Simulation summary

r2SCAN ΔSCF gives a vacancy of Cd next to interstitial H in zinc-blende CdTe (space group F-43m) (charge -1, atom: Te with 1 H at 1.67 Å and 3 Cd at 2.91 Å, 1.7 Å from the defect) (remark: such values missed their lab check, which had only other elements) a ΔE_B(Te 3d) relative to the perfect crystal of 0.69 eV, an initial-state component of the tellurium 3d XPS chemical shift, referenced to the defect-free host of 0.38 eV and a screening contribution to the Te 3d binding-energy shift with respect to the pristine crystal of 0.31 eV.